DFT results

* FeRh<sub>4</sub>AuGa<sub>2</sub> (space group P4/mmm), +3% biaxial (001) strain at constant perpendicular cell length: DFT-PBEsol ⟨d<sub>NN</sub>⟩ 2.642 Å, smallest first-neighbour distance of gold 2.768 Å, longest Au–neighbour distance in the first coordination sphere 2.954 Å